* Rh5InAl4 (P4/mmm), (110) surface, 8.4 Å film: vdW-DF3-opt2 (remark: doubtful: it includes the strain energy of another functional's geometry) surface energy 2.01 J m⁻²